According to PBEsol, γ-GeMg2O4 has a cell length a of 8.260 Å, a calculated density of 4.366 g cm⁻³, a mean NN distance of 1.868 Å and an average distance between Mg and its 6 nearest neighbours of 2.064 Å. Experiment gives GeMg2O4 (Fd-3m) a = 8.255 Å (spinel) and a density of 4.389 g/cm³ (spinel, single crystal, 298 K).
At the HSE03 level, monoclinic O2SnZn (010) (Pm, no. 6) (8.5 Å slab) shows a theoretical electronic band gap of 1.8 eV.
At the r²SCAN+SOC level, the (010) surface of WMoIrAg (Pmm2) (20.2 Å film) shows an E_surf of 2.2 J m-2.
At the PBEsol level, lithium at the magnesium position (Li_{Mg}) in orthorhombic CaMg2Pt (Pnma, no. 62) (1 out of 16) shows a density of states within about 0.4 eV of the Fermi energy of 0.482 states/eV per atom.
At the SevenNet-l3i5 (machine-learned potential) level, orthorhombic SeSr3Te2 (001) (Immm, no. 71) (13.8 Å slab) shows an E_surf of 0.5 J m-2.
According to r²SCAN, the (001) surface of Ni8ZnSi2 (Immm) (5.3 Å film) has an E_surf of 2.3 J m-2.
At the HSE06 level, the (100) surface of Ca6GaAl (I4/mmm) (10.5 Å film) (remark: doubtful: it includes the strain energy of another functional's geometry) shows an E_surf of 0.6 J m-2.
At the PBEsol+SOC level, niobium at the vanadium position (Nb_{V}) in trigonal O6UV2 (P-31m, no. 162) (25% Nb doping) shows a total magnetic moment per cell of 7.466 Bohr magnetons, a maximum site-projected spin moment of 1.708 Bohr magnetons and a maximum on-site orbital magnetic moment (absolute value) of 1.452 Bohr magnetons.
According to SG4, Sn6Ge2Te5Se3 (Immm) (remark: doubtful: the cell and its end members may not have kept one structure) has a ΔE_mix vs. P4/mmm Sn3GeTe4 and P4/mmm Sn3GeSe4 of 10.78 meV per atom.
At the HSE06 level, bromine at the carbon position (Br_{C}) in orthorhombic Al4CO4 (Cmc21, no. 36) (1 out of 6) shows a cell length a of 5.649 Å, a b-axis lattice constant of 8.734 Å, a unit-cell parameter c of 9.384 Å, an avg. dopant–NN distance (4 neighbors) of 2.632 Å and a relative change in volume per atom of 3.780 %.
At the LDA+U level, Co substituting for Pt in PtN2O2 (R-3m) (1 in 7) (remark: doubtful: the moment doesn't fit the electron count, so bands are partly filled on this k-mesh) shows a total magnetic moment per cell of 3.797 Bohr magnetons and a maximum site-projected spin moment of 2.811 Bohr magnetons.
At the PBEsol level, trigonal Po3Ra2Sr (10-10) (P-3m1, no. 164) (4.4 Å slab) shows a mean NN distance of 3.363 Å, a film thickness (nucleus to nucleus) of 3.843 Å and a shortest interatomic distance d_min of 3.341 Å.